formula & symmetry & system & method & remark & result \\
\hline
Ca$_2$MgPd$_2$ & #12 & - & r2SCAN+D3(BJ) & - & N(E) within ~0.4 eV of E$_F$ 0.400 states/eV per atom \\
Sr$_2$Ag$_2$S$_2$Se & #12 & - & r2SCAN & - & atomic volume 25.4 A^3/atom \\
ordered LaP$_{0.5}$Sb$_{0.5}$ & #123 & - & PET-OMat-S (machine-learned potential) & - & C44 21.79 GPa; Hill-averaged Poisson ratio 0.272; longitudinal wave velocity of the polycrystalline aggregate 4.312 km/s; v$_t$ (polycrystal) 2.412 km/s; Debye temperature derived from elastic moduli 253.0 K \\
In$_3$Ga$_3$SSe$_5$ & #8 & - & r2SCAN & - & electron effective mass 0.16 mₑ \\
Mg4S3O5 & R3 & - & BLYP & - & mixing enthalpy with respect to Pa-3 MgO$_2$ and Pa-3 MgS$_2$ 35.95 meV atom⁻¹ \\
Ca$_2$HgNSb & #123 & - & r2SCAN & - & E$_f$ -0.72 eV/atom \\
TiSiC$_2$ & #115 & - & PBEsol & - & electron effective mass 0.50 mₑ \\
Mg$_3$AgAl$_3$Ge$_2$ & #189 & - & PBEsol & - & E$_f$ -0.17 eV/atom \\
ZrCo2In & Immm & - & PBEsol & - & N(E) within ~0.4 eV of E$_F$ 0.628 states/eV per atom; near-E$_F$ spin polarization 27.14 %; Γ-point frequency of the computational cell's topmost phonon branch 232.2 cm-1; highest spin moment of any atom 0.614 μ_B \\
Al2Ga2SiO8 & C2/m & - & r2SCAN & - & mean interatomic distance between aluminum and its 4 nearest neighbouring atoms 1.883 Å; mean interatomic distance between gallium and its 4 nearest neighbouring atoms 1.831 Å \\
InAlTe$_3$ & #155 & - & PET-OMAD-S (machine-learned potential) & - & E$_f$ -0.26 eV/atom \\
Fe$_2$Pd$_3$Cu & #123 & in the Fe$_2$Pd$_3$Au lattice & PBEsol & without LO-TO splitting & ω$_{max}$(Γ) 221 cm-1 \\
BaPdAgZn & #160 & - & PBEsol & - & B$_0$ 51 GPa \\
Cs$_3$Au$_2$Cl & #71 & - & r2SCAN & - & E$_f$ -0.95 eV/atom \\
Sn3SSe2 & C2/c & - & r2SCAN & - & ⟨d$_{NN}$⟩ (Sn site, 6-fold coordination) 2.975 Å \\
ZnAl$_2$SnO$_6$ & #164 & (0001)-plane biaxial strain: +0.8% & vdW-DF2 & - & atomic volume 12.3 A^3/atom \\